Simulation summary

compound; symmetry; case; functional; net magnetic moment μ [μ_B/atom]
(110)-oriented Zn4Ag3Co surface; #123; 8.0 Å thick film; r2SCAN meta-GGA; 0.2
Eu2CN2Cl2; #12; -; PBEsol+SOC; 2.0
GdCuO2; -; (11-20) film, about 7 Å thick (on the ordered crystal's own axes), with Co for the outermost Gd; r2SCAN meta-GGA; 1.4
VCo2Ge2; #139; -; r2SCAN meta-GGA; 0.6
Ni2AsPO8; Imm2; -; WC; 0.2
RuCo2Cu; I-4m2; (100) surface, 7.0 Å film; rMS-RPBEl; 1.4
Co3IrRu; #44; -; r2SCAN meta-GGA; 1.2
(010)-oriented Fe2CoSe4 surface; #12; 6.9 Å thick film; BEEF-vdW; 0.4